Calculated properties

At the TASK level, an O vacancy with 2 Al in place of Hf and Zr beside it near the interface of orthorhombic Hf0.5Zr0.5O2(100) on amorphous SiO2 (0.3 Å into the orthorhombic Hf0.5Zr0.5O2 from interface 1) (remark: one site in one model; a metastable level in HSE06; involves a charge at which the stack's own anions bond to each other; the same calculation in HSE06 missed its lab check) shows a CTL (+2/+1) relative to the o-Hf$_{0.5}$Zr$_{0.5}$O$_2$ VBM of 1.13 eV.